When a silicon–oxygen divacancy (V<sub>Si</sub>–V<sub>O</sub>) in quartz (silicon(IV) oxide) in P3<sub>2</sub>21 (in the q = 0 charge state) is calculated with r²SCAN (remark: such values missed their lab check; the pair came apart as it relaxed), the initial-state O 1s binding-energy shift from the perfect crystal (one atom 0.9 Å from the defect's centre) is 0.15 eV, the initial-state O 1s binding-energy shift from the perfect crystal (one atom 2.3 Å from the defect's centre) is 1.64 eV, the initial-state O 1s binding-energy shift from the perfect crystal (one atom 2.5 Å from the defect's centre) is 0.19 eV, the initial-state O 1s binding-energy shift from the perfect crystal (one atom 2.7 Å from the defect's centre, the lower in value of 2 sorts there) is -0.07 eV, the initial-state O 1s binding-energy shift from the perfect crystal (one atom 2.7 Å from the defect's centre, the higher in value of 2 sorts there) is 1.55 eV and the initial-state O 1s binding-energy shift from the perfect crystal (one atom 2.8 Å from the defect's centre) is -0.28 eV.

When a defect pair of a Ga-on-Al substitution and a F-on-O substitution (Ga<sub>Al</sub>–F<sub>O</sub>) in sapphire (aluminium oxide) (in the q = -1 charge state) is calculated with r²SCAN (remark: such values missed their lab check), the initial-state O 1s binding-energy shift from the perfect crystal (one atom 3.2 Å from the defect's centre, the higher in value of 2 sorts there) is -0.31 eV, the initial-state O 1s binding-energy shift from the perfect crystal (one atom 3.3 Å from the defect's centre) is -0.91 eV, the initial-state O 1s binding-energy shift from the perfect crystal (one atom 3.4 Å from the defect's centre) is -0.29 eV and the initial-state O 1s binding-energy shift from the perfect crystal (one atom 5.1 Å from the defect's centre) is -0.70 eV.